Computed values

With DFT (r2SCAN), we obtain for NaPuWO4(SeO4) (#82) an absolute value of the spin moment μS at the Pu site (SOC included) of 4.30 μ_B and a net spin magnetic moment including spin–orbit interaction of 4.87 μB per formula unit.